scalar-relativistic LDA predicts that an isolated pair of neutral Ru and W atoms (lowest electronic state found, relative to the separate atoms) (remark: not checked against measurements) has an interaction energy (0.8 Å apart) of 630.3 eV, an interaction energy (0.9 Å apart) of 366.9 eV and an interaction energy (1 Å apart) of 215.3 eV.
scalar-relativistic Hartree-Fock predicts that an isolated pair of neutral Ar and Br atoms (lowest electronic state found, relative to the separate atoms) (remark: not checked against measurements) has an interaction energy (1.1 Å apart) of 86.18 eV, an interaction energy (1.2 Å apart) of 58.07 eV, an interaction energy (1.3 Å apart) of 39.78 eV, an interaction energy (1.4 Å apart) of 27.98 eV, an interaction energy (1.5 Å apart) of 20.39 eV and an interaction energy (1.6 Å apart) of 15.28 eV.
scalar-relativistic LDA predicts that the Al + Ba system (two neutral atoms in free space) (pair energy minus the sum of the isolated-atom energies, lowest state found) (remark: not checked against measurements) has an interaction energy (0.25 Å apart) of 7633.6 eV, an interaction energy (0.3 Å apart) of 5082.1 eV, an interaction energy (0.35 Å apart) of 3486.2 eV, an interaction energy (0.4 Å apart) of 2444.0 eV, an interaction energy (0.45 Å apart) of 1765.4 eV and an interaction energy (0.5 Å apart) of 1316.4 eV.
scalar-relativistic PBE0 predicts that the N + Sc system (two neutral atoms in free space) (pair energy minus the sum of the isolated-atom energies, lowest state found) (remark: not checked against measurements; the basis may hold a barely bound electron too tightly) has an interaction energy (0.5 Å apart) of 386.0 eV.
scalar-relativistic PBE0 gives the P + Re system (two neutral atoms in free space) (pair energy minus the sum of the isolated-atom energies, lowest state found) (remark: not checked against measurements) an interaction energy (0.6 Å apart) of 862.6 eV, an interaction energy (0.7 Å apart) of 509.7 eV and an interaction energy (0.8 Å apart) of 313.5 eV.
scalar-relativistic Hartree-Fock gives the Y + Ir system (two neutral atoms in free space) (pair energy minus the sum of the isolated-atom energies, lowest state found) (remark: not checked against measurements) an interaction energy (0.8 Å apart) of 637.9 eV, an interaction energy (0.9 Å apart) of 384.3 eV and an interaction energy (1 Å apart) of 233.2 eV.
scalar-relativistic LDA predicts that an isolated pair of neutral P atoms (lowest electronic state found, relative to the separate atoms) (remark: not checked against measurements) has an interaction energy (0.125 Å apart) of 11318.1 eV, an interaction energy (0.15 Å apart) of 8285.1 eV, an interaction energy (0.2 Å apart) of 4806.0 eV, an interaction energy (0.25 Å apart) of 3018.0 eV, an interaction energy (0.3 Å apart) of 2031.8 eV and an interaction energy (0.35 Å apart) of 1455.9 eV.
scalar-relativistic ωB97M-V gives the He + Br system (two neutral atoms in free space) (pair energy minus the sum of the isolated-atom energies, lowest state found) (remark: not checked against measurements) an interaction energy (0.3 Å apart) of 595.3 eV, an interaction energy (0.35 Å apart) of 421.3 eV, an interaction energy (0.4 Å apart) of 310.5 eV, an interaction energy (0.45 Å apart) of 234.0 eV, an interaction energy (0.5 Å apart) of 178.0 eV and an interaction energy (0.6 Å apart) of 104.3 eV.